Calculated properties

Crystal	Symmetry	Method	Remark	Result	lab value
CuInTe2	I-42d	PBEsol	-	shear modulus (Hill average) 20.82 GPa; Young's modulus (Hill average) 54.96 GPa; elastic constant C11 68.38 GPa; elastic constant C12 42.68 GPa; elastic constant C13 41.99 GPa; elastic constant C33 67.55 GPa	Young's modulus = 64 GPa (chalcopyrite, ultrasound)
rhombohedral LuBSe3	R-3c, No. 167	PBEsol	-	elastic Debye temperature 235.1 K	-
Zr2VCN2	P-3m1	PBEsol	doubtful	elastic constant C33 470.2 GPa; elastic constant C44 199.5 GPa; Drude plasma energy (mean over directions) 4.152 eV; Drude plasma energy (in the basal plane) 4.174 eV; Drude plasma energy (along c) 4.106 eV; resistivity times mean free path, ρλ (mean over directions) 13.77 10⁻¹⁶ Ω m²	-
L10 PtZn	P4/mmm	PBEsol	-	bulk modulus 204 GPa	-